Computed values

## amorphous Si3N4 functionalized with NH2 (4.3/nm²) and NH (4.3/nm²), etch step (*N)SiF3 + H2O(g) → *NH + SiF3(OH)(g) (H2O breaking the last Si-N back bond; once the site has reacted with 2 HF; the site also has a dative bond to *NH2), target Si starting with three Si–F bonds (1.61, 1.61, 1.63 Å) and two Si–N bonds (1.73, 2.15 Å), 1.73 Å bond severed, in-plane cell area 1.16 nm²
RPBE//r²SCAN+rVV10 results
remark: not checked against measurements; one patch of a glass that a learned potential made; one site of one small amorphous model; the surface is metastable, as it has a lower form
adsorption energy before reaction (negative if bound): -0.07 eV

## OH-terminated SiO2(101) (α-cristobalite, single silanols, 4.9 OH nm⁻²), etch step (*O)2SiF2 + PF3(g) → (*O)SiF3 + *OPF2 (PF3 breaking the Si-O back bond; once the site has reacted with 1 HF), in-plane cell area of 1.63 nm²
r²SCAN+rVV10 results
remark: not checked against measurements
adsorption energy before reaction (negative if bound): -0.31 eV
reaction energy (from the separated reactants to the product): 0.29 eV
reaction energy (from the separated reactants to the product, at the best site found): 0.00 eV

## clean Si(111)-2×2 with adatoms, reaction AsH3(g) → AsH2* + H* (dissociative adsorption; AsH2 goes to the Si adatom and H to the Si rest atom) at an adatom and the nearest rest atom (bare Si and bare Si), 1.54 nm² cell
r²SCAN+rVV10 results
remark: not checked against measurements
adsorption energy before reaction (negative if bound): -0.30 eV
reaction energy (from the separated reactants to the product): -2.12 eV

## 4H-SiC(0001) with bilayer-height steps and H termination away from the reaction site, reaction SiH3Cl(g) → SiH3* + Cl* (dissociative adsorption; SiH3 goes to the C atom and Cl to the Si atom) at an atom of a step's edge and a top atom bonded to it (bare C and bare Si), surface supercell of 2.62 nm²
ωB97M-V//r²SCAN+rVV10 results
remark: not checked against measurements
adsorption energy before reaction (negative if bound): -0.85 eV
reaction energy (from the separated reactants to the product): -2.99 eV